Crystal & Symmetry & System & Method & Result \\
\hline
Sc3TiRh4AsTe3 & P-42m & - & DFT (r2SCAN) & average volume per atom 20 Å3/atom \\
Ti4ZnCdCa2O12 & No. 59 & - & r2SCANh, of the electrons alone, at long wavelengths & refractive index 2.357; birefringence 0.075 \\
MoCu3O6 & No. 205 & temperature: 300 & Boltzmann equation in r2SCAN+U & average frequency-normalised phonon broadening at 300 K at the r2SCAN+U level 5.8 %; off-diagonal share of the phonon thermal conductivity at 300 K (Hubbard-corrected r2SCAN) 35 % \\
ScZr2C3 & P-3m1 & - & phonons alone in r2SCAN, at 300 K & electron λ_mfp (300 K, r2SCAN) 13.3 nm \\